First-principles data

At the HSE06 level, Eu₃Bi₂S₄F₄ (I4/mmm) shows a calculated bandgap of 0.0 eV. At the r²SCAN level, HfTiAs (I4/mmm) shows a calculated bandgap of 0.0 eV. According to HSE06, Mo₅N₆ (P6₃/mcm) has a calculated bandgap of 0.0 eV. According to HSE06, ordered La₂BiSb₀.₅P₀.₅ (P2/m) has a calculated bandgap of 0.0 eV. According to r²SCAN, Ca₃Ag₂Au (Cmmm) has a calculated bandgap of 0.0 eV. According to r²SCAN+U, Mg₆CrO₈ (Fm-3m) has a calculated bandgap of 1.0 eV. At the HSE06 level, Ba₂CeSbO₆ (C2/m) shows a calculated bandgap of 3.2 eV. According to r²SCAN, HfZr₁₄Nb (Amm2) has a calculated bandgap of 0.0 eV. According to HSE06, NaBiSe₂ (R-3m) has a calculated bandgap of 1.7 eV. At the HSE06 level, ordered CdSe₀.₅S₀.₅ (P3m1) shows a calculated bandgap of 1.7 eV. At the HSE06 level, Ca₂MnAlS₅ (Cmc2₁) shows a calculated bandgap of 0.7 eV. According to r²SCAN, monoclinic Li₃Sc₂(PO₄)₃ has a calculated bandgap of 5.5 eV. At the r²SCAN level, La₄Mg₃Ga (P4/mmm) shows a calculated bandgap of 0.0 eV. At the HSE06 level, SrCa7Mn8O23 (Pm) shows a calculated bandgap of 0.0 eV. At the HSE06 level, K2CeCl6 (C2/m) shows a calculated bandgap of 3.4 eV. According to r²SCAN, Y₂Co₂Zn₁₅ (R-3m) has a calculated bandgap of 0.0 eV. At the HSE06 level, Ni3Pb2S2 (R-3m) shows a calculated bandgap of 0.0 eV. At the r²SCAN level, La2CdO4 (C2/m) shows a calculated bandgap of 2.8 eV. Measurements on Sb2O5 (phase not stated) find a band gap of 3.0 eV (anodic passive film on the metal). According to HSE06, Sb₂O₅ (Pbam) has a calculated bandgap of 1.1 eV. According to HSE06, BaLaMnN₄ (P2₁/m) has a calculated bandgap of 2.1 eV. According to HSE06, CsGdNiO₃ (Cmcm) has a calculated bandgap of 3.5 eV. At the r²SCAN level, Y2ZrN3 (I4/mmm) shows a calculated bandgap of 0.0 eV. At the HSE06 level, YGaSe2 (R-3m) shows a calculated bandgap of 0.9 eV. According to r²SCAN+rVV10, TlCdAsTe₃ (P2₁/m) has a calculated bandgap of 0.9 eV. At the r²SCAN+U+rVV10 level, TlCdMnCl5 (C2/c) shows a calculated bandgap of 3.9 eV. According to HSE06, ZnInSnSe₄ (Imma) has a calculated bandgap of 0.0 eV. According to HSE06, TiVO₄ (Pmn2₁) has a calculated bandgap of 2.5 eV. According to HSE06, SrZnMn(PO4)2 (P-1) has a calculated bandgap of 4.9 eV. According to HSE06, CaBi₂NiO₆ (P2₁/c) has a calculated bandgap of 2.0 eV. According to HSE06, FrRu(SO₄)₂ (C2/m) has a calculated bandgap of 2.4 eV. At the r²SCAN level, Co₂PdTe₄ (Fd-3m) shows a calculated bandgap of 0.0 eV. According to HSE06, CuCoAlO₄ (P4₁22) has a calculated bandgap of 2.5 eV.